Simulation summary

formula  symmetry  case  theory  result
Nb2MoSe2Te4  P3m1  P substituting for Se (site 1 of 2), 1 in 8  r2SCAN+rVV10  length of lattice vector a 3.544 Å; unit cell dimension c 21.12 Å; average distance from the impurity site to the 3 nearest atoms 2.457 Å; relative change in volume per atom -0.670 %
Nb14MoRh  P4/mmm  -  r²SCAN  length of lattice vector a 6.528 Å; unit cell dimension c 6.558 Å
Mo5W4  I4/mmm, no. 139  vanadium atom occupying a tungsten lattice site, 25% V  r²SCAN  length of lattice vector a 9.413 Å; unit cell dimension c 3.140 Å; average distance from the impurity site to the 8 nearest atoms 2.704 Å; relative change in volume per atom -1.907 %
Ru2CoNi2Al5  P4mm  -  r²SCAN  length of lattice vector a 2.948 Å; unit cell dimension c 14.19 Å; density 6.912 g/cm3; avg. NN distance rNN 2.513 Å; smallest interatomic separation 2.470 Å
Sn2Ge11Si3  Pm  Al substituting for Ge (site 1 of 11), 4.55% Al  r²SCAN  length of lattice vector a 7.078 Å; cell length b 4.033 Å; unit cell dimension c 13.51 Å; average distance from the impurity site to the 4 nearest atoms 2.485 Å; relative change in volume per atom 0.196 %
RuFe11Si2  R3m, no. 160  far pair  r²SCAN  length of lattice vector a 8.097 Å; unit cell dimension c 17.36 Å; shortest Ru···Ru pair distance d_min 4.745 Å
Zr5GeSb3  P6_3/mcm, no. 193  bismuth atom occupying an antimony lattice site (Bi_Sb), 1 in 12  r²SCAN  length of lattice vector a 8.683 Å; unit cell dimension c 5.871 Å; average distance from the impurity site to the 13 nearest atoms 3.240 Å; relative change in volume per atom 0.441 %
Al4Ir3  R-3m, no. 166  -  r²SCAN  length of lattice vector a 4.213 Å; unit cell dimension c 20.22 Å